Computed values

Compound & Space group & Theory & Remark & Enthalpy of mixing ΔH_mix from the P6/mmm end members Mn3CdGe2 and Re3CdGe2 [meV per atom] \\
\hline
MnRe5Cd2Ge4 & Cmmm, no. 65 & PBEsol & not the ground state; doubtful: the cell and its end members may not have kept one structure & -7.673 \\